Nb(OEt)5 adsorbed on α-cristobalite SiO2(101) with 4.9 single silanols per nm², undissociated, 0.61 molecules/nm² by r2SCAN+rVV10 -> deformation energy of the surface 0.33 eV, deformation energy of the adsorbate 0.68 eV, interaction term of the adsorption energy, with adsorbate and surface in their deformed geometries -2.52 eV, non-local dispersion part of the adsorption energy -0.75 eV